DFT results

compound  case  theory  remark  fragmentation energy at 0 K [eV]
gas-phase reaction RuH₂(CO)₄⁻ → RuH(CO)₄ + H⁻  -  ωB97M-V//ωB97X-D3(BJ)  not checked against measurements  2.55
gas-phase dissociation Si(O)Me⁺ → SiMe + O⁺  -  ωB97M-V//ωB97X-D3(BJ)  not checked against measurements  11.77
cleavage of free NO₂⁺ into NO and O with the charge retained on the O fragment  -  ωB97M-V//ωB97X-D3(BJ)  not checked against measurements; unsure, as CCSD(T) disagrees  7.23
gas-phase dissociation EtCpH⁺ → EtCp⁺ + H  parent molecule: 1-ethylcyclopentadiene  ωB97M-V//ωB97X-D3(BJ)  not checked against measurements; a ground state's spin is unsure  3.54